First-principles data

Crystal	Case	Theory	Remark	Result
the gas-phase reaction B(vinyl)Cl2 → BHCl2 + C2H2	-	PBE0-D3(BJ)	-	magnitude of the imaginary vibrational frequency at the first-order saddle point 398 cm⁻¹; C-H distance of the breaking bond at the TS 1.833 angstrom; B-C distance of the breaking bond at the TS 1.717 angstrom; forming B-H bond length in the transition state 1.224 angstrom
gas-phase reaction [Sr(Me-amd)2]2 → 2 Sr(Me-amd)2	Me-amd: N,N'-dimethylacetamidinato	PBE0-D3(BJ)	not checked against measurements	enthalpy change of dissociation at 298 K 184.9 kJ/mol; reaction entropy change at 298 K, 1 bar 183 J/(mol K)